First-principles data

formula, case, method, average bond length for the stretching mode [Å]
α-cristobalite SiO2(101) with 4.9 single silanols per nm², "band of the Si-O stretch of OH bonded to Si (the higher in wavenumber of 2 such; one mode per cell) at the reacting site before the step Zn-O-H* + Hf(NMe2)4 → Zn-O-Hf(NMe2)3* + HNMe2 (earlier: ZnMe2 binds at O-H and loses Me as CH4, then H2O replaces the grafted group's Me with OH, releasing CH4), 1.6 nm² cell", DFT (PBEsol), 1.616